According to HSE06 on r2SCAN geometries, a Zn atom (bonded to 4 O at 1.93 to 2.12 Å) in amorphous Ga-Zn oxide (Ga:Zn = 1:2) (defect-free, quenched sample 1) (remark: such values missed their lab check; a learned potential made the glass) has a C_Q (e²qQ/h) of ⁶⁷Zn of 19.8 MHz.